Calculated properties

r²SCAN gives a (110) slab of Ho$_{3}$GaO$_{6}$ (space group Cmc2$_{1}$) a surface energy of 1.16 J/m2.
r²SCAN gives a (01$\bar{1}$8) slab of MgAg$_{3}$In$_{3}$ (space group R3m) a surface energy of 0.58 J/m2.
r²SCAN gives a (21$\bar{3}$2) slab of LaMg$_{3}$Ga$_{2}$ (space group P6/mmm) a surface energy of 0.89 J/m2.
r²SCAN predicts that the (110) surface of YCu4Zn2 (space group I4/mmm) has a surface energy of 1.35 J/m2.
r²SCAN predicts that a (021) slab of VWNi$_{6}$ (space group Pmm2) has a surface energy of 2.69 J/m2.
r2SCAN+rVV10 gives a (201) slab of Y$_{3}$NiGe$_{2}$ (space group Pnma) a surface energy of 1.42 J/m2.
r2SCAN+rVV10 gives a (001) slab of YBi$_{3}$S$_{6}$ (space group P2$_{1}$/m) a surface energy of 0.42 J/m2.
r²SCAN predicts that a (112) slab of BaAg$_{2}$Sn$_{2}$ (space group I4/mmm) has a surface energy of 0.64 J/m2.